{"formula": "Gd2O3", "sg": "P6/mmm", "xc": "r2SCAN+rVV10", "net magnetic moment [μB per atom]": 2.80}
{"formula": "Cl3V", "case": "isolated sheet, +4.5% biaxial strain in its plane", "xc": "DFT-PBEsol", "net magnetic moment [μB per atom]": 0.50}
{"formula": "Au2CoInSn2", "sg": "Immm", "xc": "DFT-PBE", "net magnetic moment [μB per atom]": 0.20}
{"formula": "VZrS2Se2", "sg": "P3m1", "case": "on the lattice of HfZrS2Se2", "xc": "DFT-r2SCAN", "net magnetic moment [μB per atom]": 0.17}
{"formula": "Nd2Tl3Zn3", "sg": "Pmmm", "xc": "DFT-PBE", "net magnetic moment [μB per atom]": 0.94}
{"formula": "KMnP", "sg": "P4/nmm", "case": "+3% biaxial strain in the (001) plane", "xc": "DFT-PBE", "remark": "not the ground state", "net magnetic moment [μB per atom]": 0.53}
{"formula": "CuMnSb", "sg": "I-4m2", "case": "-2% uniaxial strain along [001]", "xc": "DFT-PBEsol", "net magnetic moment [μB per atom]": 0.00}
{"formula": "Ag2TmY", "sg": "Fm-3m", "case": "-1.5% biaxial strain in the (111) plane", "xc": "PW91", "net magnetic moment [μB per atom]": 0.32}